DFT results

[r2SCAN+rVV10 on rev-vdW-DF2 geometries] clean Cu(100) single-crystal surface, ordered monolayer of the thiol C11H24S (R-SH → RS* + ½ H2, R = undecyl), 5.26 molecules per nm², 2 per cell (remark: not checked against measurements): WF of the uncoated surface = 4.66 eV